Simulation summary

Q: What does r2SCAN+rVV10 give for the reaction C2H2(g) → C2H2* (addition to dangling bonds; one C atom bonds to each site) at two top atoms that surface each other across a trough (bare Ge and bare Ge) on H-covered Si(110) surface, apart from the reacting sites (A = 1.25 nm² per surface cell)?
A: The ΔZPE‡ (transition state minus adsorbed state) is -0.02 eV, the zero-point vibrational energy (ZPVE) correction to the TS energy, relative to the separated reactants is -0.01 eV, the ZPE shift of the initial-state adsorption energy (before reaction) is 0.01 eV and the ZPE contribution to the overall reaction energy, from the separated reactants to the product is 0.13 eV.

Q: What does r2SCAN+rVV10 give for the reaction C2H4(g) → C2H4* (addition to dangling bonds; one C atom bonds to each site) at neighbouring atoms of two dimers in one row (bare Si and bare Si) on clean Si(001)-2×1 (2.36 nm² cell)?
A: The ΔZPE‡ (transition state minus adsorbed state) is -0.02 eV, the zero-point vibrational energy (ZPVE) correction to the TS energy, relative to the separated reactants is 0.05 eV and the ZPE shift of the initial-state adsorption energy (before reaction) is 0.07 eV.

Q: What does r2SCAN+rVV10 give for the reaction N-H* + Hf(NMe2)4 → N-Hf(NMe2)3* + HNMe2 (first ligand exchange) on amorphous Si3N4 with 4.3 NH2 and 4.3 NH per nm² (A = 1.16 nm² per surface cell) (remark: a more strongly bound state lies off this path; one patch of a glass that a learned potential made)?
A: The ΔZPE‡ (transition state minus adsorbed state) is -0.10 eV and the ZPE shift of the initial-state adsorption energy (before reaction) is 0.00 eV.

Q: What does r2SCAN+rVV10 give for the etch step (*Ge)2(*GeCl)GeCl + HCl(g) → (*Ge)(*GeCl)GeCl2 + *GeH (HCl breaking the Ge-Ge back bond) on (2×1) Ge(100) with Cl on every dimer atom, one each (surface area of 1.28 nm² per cell)?
A: The zero-point energy correction to the activation barrier, relative to the adsorbed state is -0.06 eV, the ZPE correction to E_TS (referenced to separated reactants) is -0.04 eV, the zero-point energy change upon adsorption prior to reaction is 0.02 eV and the ZPE(product) − ZPE(separated reactants) is 0.05 eV.

Q: What does r2SCAN+rVV10 give for the etch step (*CH2)(*O)2SiF + H2O(g) → (*O)2SiF(OH) + *CH3 (H2O breaking the Si-C back bond; CH2 in place of one of the site's O neighbours) on hydroxylated α-cristobalite SiO2(101) with 4.9 single silanols per nm² (surface area of 1.63 nm² per cell)?
A: The zero-point energy correction to the activation barrier, relative to the adsorbed state is -0.13 eV, the ZPE correction to E_TS (referenced to separated reactants) is -0.02 eV, the zero-point energy change upon adsorption prior to reaction is 0.11 eV and the ZPE(product) − ZPE(separated reactants) is 0.10 eV.

Q: What does r2SCAN+rVV10 give for the reaction NH2* → NH* + H* (decomposition of an adsorbed fragment; the group's H moves to a surface C atom that is two bonds from its site) at two neighbouring top atoms (C-NH2 and bare C) on otherwise H-covered 4H-SiC(000-1) (0.98 nm² cell)?
A: The zero-point vibrational energy correction to the barrier height is -0.17 eV and the difference in zero-point energy between products and reactants (products minus reactants) is -0.08 eV.

Task: estimate the r2SCAN+rVV10 result for the reaction O-H* + MoO2Cl2 → O-MoO2Cl* + HCl (first ligand exchange) on hydroxylated wurtzite ZnO(0001), with 5.6 bridging OH per nm² (1.08 nm² cell) (remark: a more strongly bound state lies off this path; other bonds change too; the polar slab has an unscreened field).
Answer: ΔZPE‡ (transition state minus adsorbed state) -0.14 eV and ZPE shift of the initial-state adsorption energy (before reaction) 0.10 eV

Task: estimate the r2SCAN+rVV10 result for the reaction GaCl3(g) → GaCl2* + Cl* (dissociative adsorption) at the two atoms of one dimer (bare As and bare As) on clean GaAs(001) beta2(2x4) (first-layer dimer, supercell area 2.55 nm²).
Answer: ΔZPE‡ (transition state minus adsorbed state) -0.03 eV, zero-point vibrational energy (ZPVE) correction to the TS energy, relative to the separated reactants -0.01 eV, ZPE shift of the initial-state adsorption energy (before reaction) 0.02 eV and ZPE contribution to the overall reaction energy, from the separated reactants to the product 0.01 eV

Q: What does r2SCAN+rVV10 give for the ligand transfer F* + Si(CH3)4 → CH3* + SiF(CH3)3, which hands CH3 to a top Hf atom (originally bonded to 6 F) on HfF4(100) (1.52 nm² cell)?
A: The zero-point energy correction to the activation barrier, relative to the adsorbed state is -0.01 eV, the ZPE correction to E_TS (referenced to separated reactants) is 0.00 eV, the zero-point energy change upon adsorption prior to reaction is 0.01 eV and the ΔZPE of reaction (separated reactants → separated products) is -0.05 eV.

Q: What does r2SCAN+rVV10 give for the etch step HF(g) → F (on 1 Ti) + H (on 1 C) (HF breaking its H-F bond) on clean TiC(100) surface (surface area of 1.21 nm² per cell)?
A: The zero-point energy correction to the activation barrier, relative to the adsorbed state is -0.08 eV, the ZPE correction to E_TS (referenced to separated reactants) is -0.05 eV, the zero-point energy change upon adsorption prior to reaction is 0.03 eV and the ZPE(product) − ZPE(separated reactants) is 0.01 eV.

Task: estimate the r2SCAN+rVV10 result for the etch step HF(g) → F (on 2 Mo) + H (on 1 O) (HF splitting its H-F bond, starting over Mo and O) on Mo(110), with half a layer of O in threefold hollows (2×1) (surface area of 1.12 nm² per cell).
Answer: zero-point energy correction to the activation barrier, relative to the adsorbed state -0.07 eV, ZPE correction to E_TS (referenced to separated reactants) -0.02 eV, zero-point energy change upon adsorption prior to reaction 0.06 eV and ZPE(product) − ZPE(separated reactants) 0.09 eV